Relaxed structures from a DFT study of N on O's site near the interface of Al2O3 on Al0.25Ga0.75N(0001)

They can include metastable forms and reference structures, such as a clean host or a free molecule. Learned potentials proposed many of the starting structures, and made any amorphous part.

A periodic cell (Al71Ga56H4N76O78, charge +3), relaxed in r2SCAN:
285
Lattice="11.4785 0 0 -0.4415 11.47 0 -0.3357 -0.4538 23.5157" pbc="T T T"
N 3.473 0.884 0.023
N 5.561 3.174 0.036
N 2.512 4.008 0.131
N 10.93 4.792 0.131
N 7.82 5.491 0.064
N 0.789 10.081 0.069
N 0.344 1.678 0.202
N 8.705 2.396 0.16
N 4.693 6.291 0.203
N 6.898 8.589 0.185
N 6.52 0.156 0.319
N 1.716 7.077 0.289
N 10.016 7.84 0.345
N 3.922 9.32 0.253
N 9.1 10.918 0.345
Al 5.161 1.449 0.73
Ga 2.168 2.18 0.726
Ga 7.333 3.715 0.696
Ga 10.462 2.996 0.756
Ga 4.309 4.463 0.772
Ga 1.203 5.253 0.821
Ga 9.548 5.995 0.823
Ga 6.522 6.76 0.785
Ga 2.55 10.619 0.771
Ga 10.946 11.333 0.815
Al 8.266 0.713 0.89
Al 3.468 7.567 0.858
Ga 0.336 8.345 0.863
Ga 8.644 9.091 0.914
Al 5.644 9.83 0.862
N 5.17 1.374 2.675
N 2.154 2.152 2.7
N 10.515 2.951 2.711
N 7.394 3.711 2.695
N 4.316 4.476 2.729
N 6.52 6.781 2.745
N 3.399 7.543 2.744
N 2.552 10.649 2.73
N 8.235 0.662 2.768
N 1.237 5.287 2.771
N 9.607 5.996 2.779
N 0.388 8.287 2.805
N 8.718 9.072 2.831
N 5.654 9.872 2.75
N 10.947 11.351 2.757
Al 6.499 0.16 3.343
Al 3.444 0.912 3.337
Ga 0.37 1.677 3.347
Ga 8.734 2.452 3.345
Ga 5.634 3.17 3.316
Ga 2.551 3.954 3.338
Ga 10.95 4.726 3.381
Ga 7.829 5.484 3.365
Ga 4.752 6.265 3.358
Al 1.686 7.028 3.377
Ga 10.065 7.789 3.39
Ga 6.945 8.562 3.41
Ga 3.87 9.345 3.359
Ga 0.81 10.096 3.396
Ga 9.163 10.872 3.395
N 6.532 0.138 5.25
N 3.419 0.865 5.259
N 0.335 1.686 5.308
N 8.799 2.438 5.305
N 5.655 3.176 5.278
N 2.566 3.944 5.293
N 7.829 5.513 5.335
N 4.812 6.284 5.326
N 1.691 7.01 5.278
N 3.861 9.357 5.321
N 0.846 10.096 5.345
N 10.95 4.674 5.353
N 10.049 7.808 5.361
N 7 8.531 5.368
N 9.187 10.803 5.356
Ga 8.296 0.644 5.912
Ga 5.19 1.39 5.896
Ga 2.118 2.162 5.935
Al 10.522 2.913 5.918
Ga 7.428 3.684 5.887
Ga 4.338 4.471 5.883
Ga 1.26 5.228 5.926
Ga 9.631 5.99 5.915
Al 6.546 6.78 5.907
Ga 3.451 7.553 5.923
Ga 0.378 8.299 5.92
Al 8.738 9.055 5.932
Ga 5.654 9.833 5.93
Al 2.569 10.602 5.926
Ga -0.511 11.353 5.946
N 10.53 2.843 7.832
N 7.464 3.632 7.847
N 4.31 4.45 7.838
N 6.569 6.773 7.816
N 2.598 10.568 7.834
N -0.025 -0.102 7.914
N 8.308 0.658 7.877
N 5.191 1.39 7.856
N 2.091 2.196 7.924
N 1.32 5.194 7.91
N 9.67 5.959 7.907
N 3.474 7.587 7.897
N 0.402 8.276 7.881
N 8.756 9.054 7.856
N 5.63 9.822 7.906
Al 8.782 2.393 8.433
Ga 5.658 3.175 8.419
Ga 11.016 4.625 8.41
Ga 7.85 5.44 8.378
Ga 4.792 6.247 8.397
Ga 10.113 7.792 8.432
Ga 6.536 0.15 8.512
Ga 3.423 0.885 8.5
Al 0.37 1.638 8.514
Al 2.616 3.93 8.483
Ga 1.722 7.011 8.513
Ga 6.979 8.564 8.489
Al 3.89 9.352 8.48
Ga 0.844 10.053 8.532
Ga 9.223 10.858 8.474
N 8.82 2.397 10.323
N 4.849 6.22 10.336
N 5.648 3.205 10.366
N 2.707 3.946 10.414
N 11.011 4.591 10.418
N 7.884 5.42 10.361
N 10.137 7.727 10.428
N 3.896 9.402 10.387
N 9.251 10.832 10.421
N 6.503 0.157 10.488
N 3.394 0.854 10.475
N 0.34 1.635 10.464
N 1.772 6.993 10.517
N 0.874 9.989 10.513
Ga 9.689 5.911 10.612
N 6.963 8.606 10.552
Ga 7.446 3.598 10.904
Ga 6.595 6.734 10.947
Ga 3.586 7.582 10.927
Ga 5.145 1.461 11.024
Al 10.49 2.853 11.017
Al 4.447 4.497 10.964
Ga 1.328 5.174 10.974
Ga 8.823 9.066 10.961
Ga -0.022 -0.201 11.132
Ga 8.325 0.625 11.068
Ga 2.11 2.189 11.052
Al 5.595 9.9 11.075
Al 2.568 10.576 11.112
Ga 0.418 8.202 11.192
H 8.417 0.609 12.604
O 7.327 3.215 12.739
O 4.905 4.75 12.72
O 4.277 7.527 12.67
O 10.371 2.917 12.839
O 1.184 5.027 12.803
N 7.515 6.728 12.841
O 9.255 9.036 12.789
O 5.295 10.021 12.829
O 4.7 1.974 12.865
O 2.559 10.799 12.897
O 1.822 2.408 12.966
O -0.203 10.837 12.974
O 8.268 5.757 13.117
O 0.261 7.87 13.129
Al 5.696 3.308 13.622
Al 0.437 3.589 13.618
Al 8.761 2.797 13.746
Al 4.203 6.071 13.701
Al 8.294 8.152 13.868
Al 5.151 8.548 13.889
Al 10.786 9.334 13.886
Al 4.06 10.936 13.912
Al 3.266 2.242 13.973
Al 0.81 6.35 14.018
Al 1.607 -0.202 14.165
O 10.85 5.202 14.374
O 2.659 6.295 14.486
O 8.667 1.261 14.654
O 4.101 3.594 14.811
O 5.322 6.91 14.785
O 6.919 8.799 14.762
O 5.568 0.426 14.934
O 3.14 0.705 14.934
Al 9.188 5.642 15.006
O 9.473 7.476 14.979
O 4.082 9.445 14.966
O 0.441 0.834 15.095
O 6.588 2.909 15.13
O 8.849 3.913 15.077
O 0.737 9.732 15.097
O 9.447 10.178 15.128
Al 10.17 0.469 15.284
O 0.857 3.392 15.341
Al 7.045 1.141 15.53
O 7.483 5.845 15.808
O 0.736 6.325 16.007
Al 7.974 9.712 16.01
Al 6.524 7.301 16.099
Al -0.116 4.75 16.189
Al 2.44 6.454 16.237
Al 7.353 4.089 16.285
Al 4.535 0.833 16.433
O 7.714 -0.32 16.559
Al 0.555 1.986 16.572
Al 4.246 3.904 16.571
O 2.468 8.15 16.741
Al 3.956 9.133 16.688
Al 0.945 9.161 16.746
O 10.296 1.355 16.782
O 9.857 5.702 16.807
Al 9.602 7.475 16.962
O 7.953 8.235 16.966
O 6.136 1.451 17.137
O 3.744 2.309 17.125
O 3.14 5.18 17.209
O 5.252 7.975 17.207
O 5.811 4.404 17.275
O 10.768 8.778 17.277
O 3.94 10.761 17.376
O -0.155 3.51 17.513
O 8.472 3.744 17.68
O 1.496 1.36 17.996
Al 9.607 2.44 17.971
Al 7.12 0.426 18.082
O 1.506 9.847 18.329
Al 9.027 5.253 18.598
O 8.486 1.209 18.731
Al 3.242 2.269 18.84
O 9.641 7.105 18.829
Al 5.02 7.605 18.963
Al 10.261 9.294 18.963
Al 1.505 -0.041 19.108
Al 5.814 4.552 19.109
O 2.09 3.645 19.182
Al 2.845 5.283 19.226
O 1.555 6.587 19.187
O 3.691 8.772 19.193
O 8.649 10.057 19.158
O 5.879 10.766 19.163
O -0.657 10.982 19.163
Al 0.276 3.433 19.334
O 4.567 5.939 19.257
Al 4.066 10.621 19.292
O 3.353 0.558 19.501
O 10.588 2.116 19.459
O 10.605 4.876 19.479
Al 1.881 8.396 19.477
Al 9.851 0.463 19.597
O 4.752 3.169 19.553
O 7.47 5.135 19.578
Al -0.273 6.609 19.723
Al 7.094 9.632 19.736
O 6.468 8.041 19.776
O 0.056 8.448 19.921
O 1.543 -0.348 21.023
O 6.686 1.995 21.217
O 0.526 3.581 21.209
O 2.967 5.109 21.156
O 3.928 10.527 21.201
O 9.291 0.544 21.307
O 2.008 8.564 21.299
O 3.351 2.229 21.443
Al 5.192 2.841 21.443
O 5.737 4.691 21.39
O 8.904 3.776 21.467
Al 7.549 5.051 21.526
O 10.766 6.304 21.466
O 7.23 9.679 21.498
Al 3.13 0.395 21.575
O 7.981 6.85 21.597
O 4.785 7.569 21.558
O 9.996 9.204 21.622
Al 0.444 9.519 21.645
Al 10.558 4.472 21.746
Al 8.302 2.047 21.784
Al 2.207 3.597 21.77
Al 6.594 8.002 21.759
Al 4.418 5.827 21.858
Al 3.617 8.914 21.913
Al 9.581 7.473 22.043
Al 8.733 10.408 22.047
H 0.001 1.196 22.696
H 6.218 -0.314 22.808
H 1.349 6.641 22.784

A periodic cell (Al71Ga56H4N76O78, charge +4, net moment 1 μB), relaxed in r2SCAN:
285
Lattice="11.4785 0 0 -0.4415 11.47 0 -0.3357 -0.4538 23.5157" pbc="T T T"
N 3.489 0.892 0.028
N 2.521 4.001 0.129
N 10.926 4.787 0.12
N 7.824 5.491 0.076
N 0.784 10.092 0.065
N 0.35 1.679 0.21
N 8.708 2.395 0.185
N 4.693 6.291 0.218
N 6.906 8.584 0.193
N 6.525 0.144 0.348
N 1.717 7.079 0.279
N 10.02 7.849 0.328
N 3.934 9.33 0.258
N 9.1 10.926 0.347
N 5.596 3.162 0.474
Ga 2.169 2.177 0.745
Al 5.147 1.357 0.829
Ga 10.474 2.996 0.768
Ga 7.429 3.744 0.788
Ga 4.255 4.518 0.838
Ga 1.194 5.258 0.811
Ga 9.56 6.011 0.818
Ga 6.527 6.763 0.802
Ga 2.542 10.615 0.767
Ga 10.942 11.336 0.824
Al 8.269 0.71 0.918
Al 3.462 7.581 0.856
Ga 0.336 8.351 0.855
Ga 8.651 9.093 0.914
Al 5.654 9.816 0.881
N 5.155 1.359 2.743
N 2.142 2.161 2.714
N 10.503 2.96 2.722
N 3.382 7.555 2.743
N 2.534 10.661 2.728
N 8.226 0.673 2.796
N 7.404 3.722 2.759
N 4.294 4.49 2.776
N 1.223 5.296 2.761
N 9.597 6.011 2.772
N 6.508 6.789 2.754
N 0.377 8.3 2.796
N 8.709 9.086 2.833
N 5.647 9.88 2.77
N 10.933 11.363 2.768
Ga 5.625 3.181 3.341
Al 6.499 0.158 3.384
Al 3.413 0.915 3.366
Ga 0.353 1.688 3.363
Ga 8.738 2.455 3.392
Ga 2.516 3.966 3.362
Ga 10.935 4.742 3.383
Ga 7.825 5.512 3.387
Ga 4.738 6.292 3.376
Al 1.665 7.039 3.377
Ga 10.057 7.804 3.387
Ga 6.94 8.569 3.419
Ga 3.851 9.358 3.357
Ga 0.793 10.103 3.402
Ga 9.153 10.879 3.413
N 6.517 0.16 5.291
N 3.387 0.882 5.278
N 0.303 1.71 5.325
N 5.631 3.199 5.298
N 2.525 3.965 5.31
N 10.918 4.697 5.346
N 7.802 5.538 5.34
N 4.782 6.308 5.331
N 1.65 7.028 5.279
N 10.023 7.832 5.345
N 3.828 9.379 5.314
N 8.777 2.456 5.359
N 6.979 8.548 5.377
N 0.815 10.114 5.353
N 9.159 10.826 5.384
Ga 8.279 0.664 5.946
Ga 5.155 1.417 5.899
Ga 2.085 2.182 5.948
Al 10.508 2.953 5.948
Ga 7.401 3.723 5.908
Ga 4.302 4.495 5.88
Ga 1.212 5.25 5.947
Ga 9.605 6.019 5.914
Al 6.517 6.797 5.918
Ga 3.41 7.574 5.912
Ga 0.336 8.317 5.936
Al 8.721 9.066 5.938
Ga 5.619 9.839 5.918
Al 2.537 10.617 5.934
Ga 11.388 -0.093 5.955
N 4.258 4.474 7.824
N 6.521 6.795 7.817
N 2.557 10.592 7.841
N -0.06 -0.063 7.932
N 5.142 1.43 7.863
N 2.049 2.215 7.931
N 10.506 2.903 7.87
N 7.427 3.687 7.873
N 1.25 5.221 7.933
N 9.621 6.003 7.863
N 3.42 7.616 7.871
N 0.338 8.307 7.896
N 8.736 9.073 7.858
N 5.578 9.844 7.888
N 8.28 0.69 7.978
Al 8.761 2.478 8.414
Ga 5.612 3.225 8.415
Ga 7.846 5.509 8.422
Ga 4.728 6.276 8.376
Ga 6.446 0.16 8.454
Ga 3.373 0.909 8.505
Al 0.332 1.68 8.537
Al 2.563 3.956 8.468
Ga 10.917 4.723 8.494
Ga 1.672 7.046 8.496
Ga 10.059 7.773 8.504
Ga 6.948 8.591 8.455
Al 3.841 9.361 8.471
Ga 0.802 10.08 8.536
Ga 9.225 10.837 8.464
N 4.731 6.249 10.3
N 8.791 2.474 10.357
N 5.595 3.253 10.363
N 2.645 3.965 10.385
N 7.833 5.504 10.377
N 6.922 8.665 10.445
N 3.855 9.413 10.375
N 6.453 0.187 10.501
N 3.361 0.875 10.485
N 0.302 1.673 10.497
N 10.881 4.705 10.478
N 1.697 7.033 10.486
N 10.055 7.756 10.463
N 0.825 10.043 10.515
N 9.21 10.872 10.499
Ga 8.27 0.676 10.577
Ga 7.381 3.714 10.866
Ga 1.246 5.204 10.878
Ga 6.47 6.774 10.853
Ga 3.497 7.596 10.945
Ga 5.1 1.512 11.011
Al 10.495 2.944 11.027
Al 4.365 4.54 10.964
Ga 8.747 9.072 11.019
Al 5.569 9.884 11.03
Ga 2.085 2.223 11.057
Ga 9.541 6.007 11.148
Ga 0.34 8.249 11.135
Al 2.537 10.584 11.095
Ga -0.04 -0.166 11.201
O 7.351 3.344 12.704
O 4.776 4.754 12.728
O 1.222 5.021 12.714
N 6.703 7.158 12.683
O 3.997 7.513 12.745
O 4.764 1.982 12.844
O 9.083 9.018 12.847
O 5.334 9.941 12.781
O 10.434 3.013 12.851
O 2.554 10.732 12.886
O 1.885 2.432 12.99
O 8.981 6.133 13.012
O 0.243 7.894 13.046
O -0.288 10.806 13.045
H 8.631 0.459 13.525
Al 5.715 3.354 13.599
Al 8.798 2.974 13.67
Al 0.553 3.614 13.654
Al 8.26 7.715 13.669
Al 4.047 6.049 13.758
Al 0.876 6.4 13.779
Al 5.256 8.406 13.809
Al 4.094 10.803 13.862
Al 3.339 2.163 13.962
Al 10.628 9.191 13.968
O 8.791 1.129 14.209
Al 1.182 11.125 14.176
O -0.35 5.356 14.549
O 2.476 6.219 14.62
O 5.571 0.395 14.833
O 4.232 3.506 14.811
Al 9.366 5.717 14.83
O 5.184 6.825 14.849
O 6.973 8.633 14.75
O 3.179 0.619 14.912
O 4.183 9.363 14.914
O 6.837 2.843 15.038
O 9.629 7.624 14.987
O 0.571 0.783 15.146
O 9.068 3.941 15.051
O 0.731 9.626 15.111
O 9.478 10.207 15.126
Al 10.336 0.409 15.209
O 0.893 3.387 15.385
Al 6.972 1.104 15.517
O 7.553 5.875 15.484
Al 8.003 9.607 15.889
Al 6.546 7.265 16.023
Al 7.53 4.159 16.157
Al -0.091 4.775 16.315
Al 4.491 0.747 16.359
Al 2.368 6.39 16.397
O 7.314 11.137 16.391
Al 0.555 1.998 16.545
O 10.204 1.453 16.575
Al 4.32 3.872 16.552
Al 4.006 9.063 16.617
O 2.507 8.127 16.745
O 9.757 5.708 16.782
O 0.729 6.224 16.778
Al 0.969 9.116 16.786
Al 9.663 7.492 16.941
O 3.734 2.266 17.019
O 7.986 8.19 16.961
O 6.099 1.37 17.082
O 5.928 4.458 17.097
O 3.244 5.117 17.244
O 5.31 7.958 17.201
O 10.776 8.83 17.311
O 3.936 10.697 17.324
O -0.188 3.444 17.536
O 8.476 3.743 17.652
Al 9.607 2.428 17.925
Al 7.149 0.338 17.973
O 1.49 1.332 17.985
O 1.546 9.832 18.365
O 8.49 1.161 18.634
Al 9.063 5.276 18.567
Al 3.101 2.201 18.657
O 9.703 7.116 18.842
Al 5.886 4.633 18.899
Al 5.058 7.614 18.944
Al 10.255 9.252 19.001
Al 1.498 -0.078 19.134
O 5.889 10.742 19.1
O 2.086 3.603 19.177
Al 2.909 5.237 19.227
O 4.638 5.939 19.233
O 3.728 8.758 19.228
O 8.644 10.061 19.176
Al 4.065 10.603 19.246
O -0.66 10.963 19.197
O 4.786 3.241 19.308
Al 0.259 3.403 19.347
O 1.66 6.57 19.325
O 10.566 2.076 19.434
O 3.38 0.586 19.472
O 10.619 4.858 19.481
O 7.482 5.142 19.545
Al 1.928 8.377 19.521
Al 9.819 0.433 19.589
Al -0.204 6.59 19.711
Al 7.09 9.63 19.746
O 6.487 8.033 19.797
O 0.097 8.44 19.947
O 1.585 -0.318 21.031
Al 5.175 2.896 21.012
O 3.037 5.045 21.138
O 0.543 3.548 21.214
O 3.966 10.54 21.181
O 9.224 0.551 21.294
O 6.594 1.996 21.342
O 2.035 8.6 21.334
O 5.733 4.622 21.431
O 3.508 2.267 21.469
O 8.884 3.754 21.461
Al 7.542 5.035 21.525
O 10.779 6.285 21.457
O 7.212 9.682 21.51
Al 3.196 0.404 21.575
O 7.983 6.827 21.602
O 4.8 7.546 21.581
O 9.988 9.21 21.602
Al 0.461 9.531 21.642
Al 10.559 4.458 21.731
Al 8.262 2.045 21.818
Al 2.24 3.577 21.77
Al 6.603 7.992 21.764
Al 4.442 5.805 21.875
Al 3.654 8.924 21.911
Al 9.593 7.464 22.019
Al 8.72 10.409 22.048
H 0.011 1.201 22.704
H 6.205 -0.313 22.838
H 1.345 6.651 22.774

A periodic cell (Al71Ga56H4N76O78, charge +4, net moment 1 μB), relaxed in r2SCAN:
285
Lattice="11.4785 0 0 -0.4415 11.47 0 -0.3357 -0.4538 23.5157" pbc="T T T"
N 3.497 0.898 0.025
N 2.527 4.007 0.13
N 10.935 4.792 0.104
N 7.829 5.494 0.075
N 0.798 10.095 0.054
N 0.36 1.681 0.202
N 8.717 2.396 0.177
N 4.703 6.295 0.209
N 6.913 8.583 0.197
N 1.724 7.08 0.275
N 10.028 7.851 0.328
N 3.94 9.335 0.255
N 9.109 10.923 0.348
N 6.531 0.141 0.35
N 5.604 3.162 0.472
Ga 2.178 2.18 0.738
Al 5.153 1.359 0.824
Ga 10.484 2.999 0.753
Ga 7.436 3.742 0.773
Ga 4.264 4.519 0.829
Ga 1.197 5.258 0.806
Ga 9.569 6.008 0.806
Ga 6.535 6.763 0.799
Al 3.469 7.581 0.846
Ga 0.345 8.354 0.846
Ga 2.549 10.62 0.759
Ga 10.954 11.336 0.812
Al 8.278 0.71 0.907
Ga 8.657 9.091 0.914
Al 5.661 9.812 0.881
N 5.159 1.349 2.738
N 2.149 2.151 2.711
N 10.51 2.952 2.711
N 7.406 3.709 2.749
N 3.386 7.543 2.738
N 2.541 10.65 2.726
N 8.232 0.663 2.786
N 4.299 4.477 2.773
N 1.226 5.285 2.761
N 9.603 5.996 2.766
N 6.512 6.778 2.767
N 0.384 8.288 2.793
N 8.711 9.068 2.843
N 5.653 9.862 2.777
N 10.943 11.352 2.758
Ga 5.631 3.168 3.34
Ga 3.85 9.345 3.35
Al 6.503 0.149 3.367
Al 3.419 0.903 3.363
Ga 0.358 1.678 3.353
Ga 8.745 2.446 3.377
Ga 2.52 3.954 3.358
Ga 10.938 4.728 3.382
Ga 7.836 5.49 3.376
Ga 4.734 6.276 3.368
Al 1.669 7.025 3.374
Ga 10.067 7.782 3.379
Ga 6.944 8.555 3.424
Ga 0.799 10.091 3.396
Ga 9.163 10.872 3.393
N 6.515 0.14 5.268
N 3.391 0.857 5.276
N 0.306 1.691 5.316
N 8.783 2.435 5.338
N 5.637 3.176 5.303
N 2.525 3.943 5.311
N 7.81 5.5 5.333
N 4.775 6.276 5.33
N 1.656 7.003 5.28
N 10.033 7.794 5.346
N 3.824 9.353 5.316
N 10.915 4.676 5.352
N 6.98 8.52 5.435
N 0.819 10.089 5.35
N 9.172 10.806 5.357
Ga -0.085 -0.11 5.948
Ga 8.283 0.641 5.923
Ga 5.161 1.389 5.904
Ga 2.087 2.154 5.942
Al 10.505 2.926 5.949
Ga 7.414 3.686 5.92
Ga 4.299 4.46 5.885
Ga 1.208 5.224 5.949
Ga 9.599 5.985 5.933
Al 6.511 6.725 5.883
Ga 3.41 7.547 5.918
Ga 0.344 8.292 5.934
Al 8.763 9.056 5.903
Ga 5.594 9.852 5.894
Al 2.535 10.596 5.938
N 4.257 4.437 7.838
N 6.513 6.72 7.811
N 2.565 10.556 7.847
N -0.058 -0.092 7.912
N 8.275 0.649 7.887
N 5.157 1.376 7.863
N 2.057 2.177 7.925
N 10.502 2.866 7.866
N 7.44 3.641 7.889
N 1.237 5.188 7.939
N 9.59 5.963 7.896
N 3.424 7.582 7.883
N 0.335 8.271 7.894
N 8.754 9.05 7.857
N 5.581 9.819 7.918
Ga 6.951 8.537 8.056
Al 8.764 2.384 8.444
Ga 5.622 3.17 8.401
Ga 4.722 6.241 8.392
Ga 6.507 0.153 8.518
Ga 3.386 0.875 8.51
Al 0.334 1.648 8.526
Al 2.547 3.918 8.459
Ga 10.901 4.676 8.51
Ga 7.824 5.452 8.489
Ga 1.668 7.011 8.504
Ga 10.064 7.729 8.511
Al 3.835 9.325 8.496
Ga 0.795 10.051 8.53
Ga 9.202 10.864 8.474
N 8.82 2.348 10.335
N 5.606 3.196 10.35
N 4.673 6.171 10.304
N 2.607 3.912 10.387
N 3.834 9.364 10.405
N 9.248 10.883 10.413
N 6.459 0.16 10.497
N 3.361 0.842 10.498
N 0.314 1.652 10.479
N 10.858 4.669 10.502
N 7.781 5.386 10.466
N 1.694 6.992 10.488
N 10.058 7.695 10.468
N 0.825 10.002 10.502
Ga 7.441 3.524 10.861
Al 4.316 4.425 10.894
Ga 1.22 5.172 10.9
Ga 5.098 1.476 11.031
Al 10.479 2.888 11.036
Ga 3.482 7.543 10.989
Ga 8.299 0.608 11.097
Ga 2.069 2.176 11.073
N 6.999 8.745 11.138
Ga 9.001 9.164 11.057
Al 5.433 9.99 11.131
Al 2.506 10.564 11.129
Ga -0.025 -0.164 11.176
Ga 9.505 5.956 11.188
Ga 0.364 8.214 11.16
Ga 6.258 6.144 11.297
N 6.959 7.809 12.004
H 8.336 0.534 12.627
O 5.136 4.913 12.594
O 7.428 3.266 12.715
O 1.265 5.023 12.737
O 4.715 2.165 12.841
O 4.034 7.391 12.765
O 5.18 9.952 12.849
O 10.453 2.968 12.858
O 9.261 9.044 12.852
O 2.528 10.788 12.906
O 1.865 2.451 12.985
O 8.886 6.135 13.007
O -0.226 10.825 12.987
O 0.297 7.908 13.063
Al 5.824 3.415 13.555
Al 8.356 7.759 13.583
Al 8.852 2.835 13.73
Al 0.524 3.62 13.669
Al 0.876 6.401 13.805
Al 4.053 5.904 13.867
Al 5.087 8.419 13.879
Al 4.022 10.875 13.941
Al 3.313 2.321 13.985
Al 10.706 9.285 13.984
Al 1.581 -0.212 14.159
O -0.377 5.33 14.517
O 8.704 1.3 14.622
O 2.458 6.273 14.65
O 6.977 8.545 14.586
O 4.108 3.929 14.664
O 5.579 0.465 14.816
Al 9.322 5.708 14.805
O 3.173 0.747 14.9
O 5.169 6.831 14.858
O 9.018 3.951 15.028
O 9.642 7.613 14.966
O 4.111 9.414 14.989
O 0.454 0.868 15.069
O 6.621 2.961 15.086
O 0.754 9.736 15.111
O 9.495 10.225 15.122
Al 10.185 0.476 15.277
Al 7.075 1.13 15.441
O 0.923 3.412 15.394
O 7.533 5.869 15.458
Al 7.995 9.583 15.789
Al 6.547 7.25 15.996
Al 7.504 4.172 16.148
Al -0.111 4.787 16.303
Al 4.594 0.837 16.355
Al 2.328 6.454 16.417
O 7.251 11.027 16.391
Al 0.546 1.997 16.541
Al 4.344 4.032 16.487
Al 3.987 9.12 16.707
O 10.313 1.332 16.785
O 9.735 5.711 16.767
O 0.684 6.258 16.751
O 2.475 8.181 16.779
Al 0.964 9.204 16.778
O 3.82 2.394 16.925
Al 9.672 7.504 16.901
O 7.974 8.182 16.881
O 6.199 1.407 17.053
O 5.925 4.578 17.116
O 5.316 7.989 17.185
O 3.241 5.205 17.253
O 10.782 8.856 17.287
O 3.958 10.793 17.334
O -0.199 3.466 17.528
O 8.465 3.744 17.646
Al 7.188 0.315 17.936
O 1.566 1.369 17.936
Al 9.603 2.435 17.954
O 1.556 9.895 18.358
Al 9.065 5.29 18.542
Al 3.151 2.264 18.587
O 8.485 1.167 18.664
O 9.709 7.136 18.812
Al 5.89 4.671 18.912
Al 5.077 7.643 18.927
Al 10.274 9.292 18.969
Al 1.522 -0.017 19.125
O 2.104 3.637 19.145
O 5.909 10.768 19.109
Al 2.91 5.278 19.22
O 3.746 8.809 19.171
O 8.668 10.073 19.189
Al 4.092 10.668 19.247
O -0.634 10.999 19.196
O 4.798 3.262 19.298
Al 0.272 3.433 19.332
O 4.641 5.977 19.258
O 1.662 6.608 19.304
O 3.41 0.656 19.469
O 10.575 2.113 19.469
O 10.622 4.882 19.479
O 7.496 5.163 19.547
Al 1.937 8.419 19.486
Al 9.839 0.456 19.586
Al -0.206 6.622 19.69
Al 7.106 9.654 19.748
O 6.5 8.056 19.795
O 0.104 8.475 19.926
O 1.606 -0.283 21.024
Al 5.186 2.911 21.002
O 3.036 5.073 21.135
O 0.567 3.581 21.201
O 3.976 10.568 21.175
O 9.244 0.56 21.3
O 2.053 8.63 21.303
O 6.601 2.015 21.352
O 5.742 4.641 21.417
O 10.793 6.312 21.446
O 3.53 2.298 21.49
O 8.894 3.768 21.458
Al 7.554 5.049 21.509
O 7.224 9.694 21.516
Al 3.211 0.439 21.567
O 7.993 6.841 21.605
O 4.807 7.574 21.579
O 10.007 9.222 21.613
Al 0.474 9.554 21.618
Al 10.571 4.478 21.704
Al 8.276 2.054 21.805
Al 2.254 3.6 21.769
Al 6.613 8.006 21.758
Al 4.451 5.827 21.857
Al 3.662 8.95 21.905
Al 9.605 7.479 22.016
Al 8.737 10.418 22.043
H 0.024 1.203 22.696
H 6.209 -0.32 22.84
H 1.348 6.646 22.769
